Computed values

crystal; system; method; remark; 0 K thermochemical threshold energy [eV]
the gas-phase dissociative electron attachment e⁻ + SeBr(NH2) → SeBr⁻ + NH2; -; ωB97M-V//ωB97X-D3(BJ); not checked against measurements; 0.10
the gas-phase dissociative ionization e⁻ + WO2F → WO2 + F⁺ + 2 e⁻; -; B2GP-PLYP-D3(BJ)//ωB97X-D3(BJ); not checked against measurements; 23.60
gas-phase dissociative electron attachment e⁻ + Ru(allyl)I → Ru(allyl) + I⁻; -; r2SCAN-D4//ωB97X-D3(BJ); not checked against measurements; 0.20
gas-phase dissociative electron attachment e⁻ + ZnCl(Me-amd) → Zn(Me-amd)⁻ (rearranged) + Cl; Me-amd: N,N'-dimethylacetamidinato; B2GP-PLYP-D3(BJ)//ωB97X-D3(BJ); not checked against measurements; 3.29